According to r²SCAN+rVV10, PaSb in R-3m, #166 has a ΔE_f of -0.58 eV atom⁻¹.
At the r2SCAN level, Hf4N3 in R3m, #160 shows a ΔE_f of -1.64 eV atom⁻¹.
At the PBE0 level, Be15Al4O21 in Cm, #8 shows a ΔE_f of -2.90 eV atom⁻¹.
At the r²SCAN+U level, Ag2Fe2ZrO5 in P63/mmc shows a ΔE_f of -1.61 eV atom⁻¹.
According to r²SCAN+rVV10, Y2GeTe4 in P1, #1 has a ΔE_f of -1.20 eV atom⁻¹.
According to r2SCAN, HfRu5Cu2 in P3, #143 (nonmagnetic calculation) has a ΔE_f of -0.05 eV atom⁻¹.
According to r²SCAN+rVV10, GaCl2F in C2/m, #12 has a ΔE_f of -1.79 eV atom⁻¹.
At the r²SCAN+rVV10 level, MgIrAs2Se6 in P2_1/m, #11 shows a ΔE_f of -0.45 eV atom⁻¹.